{"formula": "CuZnS2", "sg": "P3m1", "case": "(11-20) face, 5.5 Å thick", "xc": "DFT (PBEsol)", "DOS within ~0.2 eV of EF [states/eV per atom]": 0.771}
{"formula": "NbSe2", "sg": "P6_3/mmc", "case": "isolated sheet, 1 layer thick", "xc": "PET-OMat-S (machine-learned potential)", "remark": "doubtful: it includes the strain energy of another functional's geometry", "formation energy from the elements [eV per atom]": -0.8}
{"formula": "ordered In0.6Al0.4As", "sg": "R3m", "case": "(11-20) face, 6.3 Å thick", "xc": "HSE03", "valence band maximum below the vacuum level [eV]": 5.4}
{"formula": "ordered BiGa0.5Al0.5Sb2", "sg": "I-42m", "xc": "r2SCAN meta-GGA", "DOS within ~0.4 eV of EF [states/eV per atom]": 0.314}